Simulation summary

| Formula | Space group | System | Theory | Remark | Result |
|---|---|---|---|---|---|
| monoclinic HfO2 | P2_1/c | Ti_i, charge -1, spin 1/2, about C1 symmetry, nucleus: O with 4 Hf at 2.12 to 2.24 Å, 4.53 Å from the atom with the most spin | HSE06 | the sign means little, as η is near 1 | ¹⁷O quadrupole coupling constant -0.54 MHz; η 0.92 |
| alpha-quartz SiO2 | - | P_O, charge 0, spin 1/2, about C1 symmetry, nucleus: O with 2 Si at 1.61 to 1.62 Å, 3.01 Å from the atom with the most spin | r2SCAN on HSE06 geometries | - | ¹⁷O quadrupole coupling constant -4.77 MHz; N↑ − N↓ in the atom's Voronoi cell 0.024 electrons |